compound  space group  case  method  remark  result
orthorhombic ScPtZn  Cmcm, #63  (010)-oriented surface, half a plane of Zn termination above Pt  DFT (r2SCAN)  -  average surface stress (fxx + fyy)/2 (positive in tension) 1.0 N/m
tetragonal Mg2SnSiAs4  I-4, #82  -  r²SCAN+rVV10  -  hull distance 3 meV/atom; cohesive energy (E_coh) 3.42 eV per atom; crystallographic density Dx 4.07 g/cm3; formation enthalpy with spin-orbit coupling -0.402 eV per atom
wurtzite BeO  -  O vacancy complexed with a B dopant on a Be site  hybrid DFT (HSE06)  B_Be–v_O(-5) can rearrange into a lower defect; B_Be–v_O(-5) is lower with its parts further apart; some electrons of B_Be–v_O(-5) may be the host's own; B_Be–v_O(-5) may not be converged; B_Be–v_O can rearrange into a lower defect  metastable transition level (-4/-5) above Ev 8.86 eV; metastable transition level (-4/-5) below Ec 0.71 eV
hexagonal La3FeAlS7  P63, #173  (10-10)-oriented surface, half a plane of Fe termination above S  DFT (r2SCAN)  -  local magnetic moment of the topmost Fe atoms 3.08 Bohr magnetons
cubic Cd3ZnS4  P-43m, #215  S vacancy  DD-RSH-CAM  -  transition level (+2/0) above Ev 1.68 eV; transition level (+2/0) below Ec 1.25 eV
high-temperature Ru2Ge3  -  (100)-oriented surface, Ge termination above Ge and 2 Ru, from the bulk band edges  hybrid DFT (HSE06)  -  electron affinity (EA) 3.82 eV
trigonal MgHgSe2  P3m1, #156  Se-on-Hg antisite, at the chemical potential limit most favorable to the defect  r²SCAN+rVV10 with HSE06 band edges  further charges may be stable  E_form (EF at midgap) 1.55 eV
orthorhombic YWB4  Pbam, #55  H at an interstitial site  DD-RSH-CAM  -  donor level (+1/0) above Ev 0.33 eV; donor level (+1/0) below Ec 0.00 eV
InAlO3  R-3c, #167  random alloy  DFT (r2SCAN)  -  formation enthalpy -2.47 eV per atom
tetragonal Ca4Sb2S  I-42d, #122  (110)-oriented surface, Ca (out of CaSb) termination above Ca, Sb (out of CaSb) and S, from the bulk band edges  hybrid DFT (HSE06)  -  valence band maximum below the vacuum level 2.61 eV
triclinic Ca4P6O19  P-1, #2  O vacancy, Wyckoff position 2i (0.18, 0.97, 0.44)  r²SCAN with HSE06 band edges  further charges may be stable  double donor level (+2/+1) above Ev 2.11 eV; double donor level (+2/+1) below Ec 5.33 eV; donor level (+1/0) above Ev 2.67 eV; donor level (+1/0) below Ec 4.77 eV
BaMnFeF7  P21/c  -  r²SCAN+U  -  magnetization M 0.00 μ_B/atom
monoclinic Ag2B2SeS3  C2, #5  S vacancy, Wyckoff 4c, x = 0.26, y = 0.22, z = 0.35  r²SCAN with HSE06 band edges  -  no-phonon line energy for electron trapping by the defect in charge state +2 1.54 eV; relaxation energy for electron capture in charge state +2 0.34 eV; average phonon energy for electron capture in charge state +2 28 meV; classical activation energy for non-radiative electron capture by a centre of charge +2 1.03 eV; luminescence band maximum for radiative capture of an electron by the defect with charge +2 1.19 eV; photoluminescence linewidth at room temperature for recombination of a conduction-band electron with the defect in charge state +2 0.33 eV
orthorhombic MgCrO4  Cmcm, #63  P dopant on a Cr site, reservoirs: phases into which the host would decompose  r²SCAN with HSE06 band edges  further charges may be stable  E_form (EF at midgap) 1.63 eV
tetragonal Ca2SiB2O7  P-421m, #113  Ca vacancy  hybrid DFT (HSE06)  -  double acceptor level (-1/-2) above Ev 2.03 eV; double acceptor level (-1/-2) below Ec 5.69 eV
ScZr3N  Pm-3m  (110) surface, ending in 2 Zr over ScZrN  DFT (r2SCAN)  -  workfunction 3.25 eV
hexagonal La2O3  P-3m1  Y on La's site next to interstitial H  DFT (r2SCAN)  -  Eb ((Y_La–H_i) (q = +1) from Y_La (q = 0) + H_i (q = +1), > 0 is attractive) 0.24 eV; Eb ((Y_La–H_i) (q = -1) from Y_La (q = 0) + H_i (q = -1), > 0 is attractive) 0.10 eV
chalcopyrite ZnGeP2  I-42d  neutral Zn vacancy, Zn-rich  DFT (r2SCAN)  -  ΔEf without atomic relaxation 3.57 eV; total magnetic moment change ΔM 0.0 Bohr magnetons
hexagonal SrAl2O4  P63, #173  O vacancy, Wyckoff 6c, x = 0.09, y = 0.37, z = 0.51  DD-RSH-CAM  further charges may be stable  transition level (+2/0) above Ev 5.11 eV; transition level (+2/0) below Ec 3.08 eV
monoclinic HfO2  -  Ti_i diffusion, q = +4  RPA+ on HSE06's orbitals  this method missed its lab check  migration barrier along [1 0 1] 2.44 eV
triclinic HfTi3O8  P-1, #2  -  r²SCAN with HSE06 band edges  only lower bounds  n-type pinning energy below the conduction band minimum -0.32 eV
CdGeN2  I-42d  O on N's site  r²SCAN with HSE06 band edges  -  donor level (+1/0) above Ev 2.01 eV; donor level (+1/0) below Ec 0.02 eV
Bi3Ga5O12  Ia-3d  Si on Ga's site, site 24d at 0.38 0 0.25, in the growth that favours it most  r²SCAN with HSE06 band edges  further charges may be stable  defect formation energy of the +1 charge state for EF at the valence band edge -1.36 eV; defect formation energy of the -1 charge state for EF at the valence band edge 7.45 eV
CsYbS2  R-3m  (10-11) surface, ending in half a plane of Cs over S  r²SCAN+rVV10  -  displacement of surface cesium atoms away from the middle of the slab 0.39 Å
monoclinic BaAlNbO5  C2/c, #15  K dopant on a Ba site  r²SCAN with HSE06 band edges  further charges may be stable  no-phonon line energy for electron trapping by the defect in charge state 0 3.30 eV; relaxation energy for electron capture in charge state 0 1.45 eV; average phonon energy for electron capture in charge state 0 52 meV; lower-bound Huang-Rhys factor for capture of an electron by the defect with charge 0 27.6; classical activation energy for non-radiative electron capture by a centre of charge 0 0.59 eV; luminescence band maximum for radiative capture of an electron by the defect with charge 0 1.85 eV
ThNBr  P4/nmm  O on Br's site, in the growth that favours it most  r²SCAN+rVV10 with HSE06 band edges  -  E_form (EF at midgap) 2.32 eV
tetragonal PdSe  P42/mbc, #135  I dopant on a Se site, Wyckoff position 16i (0.11, 0.82, 0.22)  r²SCAN with HSE06 band edges  further charges may be stable  donor level (+1/0) above Ev 0.91 eV; donor level (+1/0) below Ec 0.01 eV
monoclinic SrNb2O6  P21/c, #14  Mn dopant on a Nb site, site multiplicity 4, Wyckoff letter e, coordinates 0.01 0.53 0.14  r²SCAN with HSE06 band edges  -  number of unpaired electrons in the +2 charge state 2; number of unpaired electrons in the +1 charge state 1; number of unpaired electrons in the 0 charge state 2; number of unpaired electrons in the -1 charge state 3; number of unpaired electrons in the -2 charge state 4; number of unpaired electrons in the -3 charge state 5
hexagonal antiperovskite Ba3SbN  P63/mmc  K on Ba's site  r²SCAN+rVV10 with HSE06 band edges  -  number of unpaired electrons in the +2 charge state 1; number of unpaired electrons in the +1 charge state 0.00; number of unpaired electrons in the -1 charge state 0.00
monoclinic ZrO2  P21/c  Mg on Zr's site next to Mg on Zr's site  hybrid DFT (HSE06)  -  spin magnetic moment in the -2 charge state 0 Bohr magnetons; spin magnetic moment in the -4 charge state 0 Bohr magnetons
TiV2N  P4/nmm  (101) surface, ending in TiV over N  DFT (r2SCAN)  -  workfunction 3.65 eV
FeCr2S4  C2/m  (20-1) surface, ending in S over Cr  DFT (r2SCAN)  -  displacement of surface sulfur atoms away from the middle of the slab 0.01 Å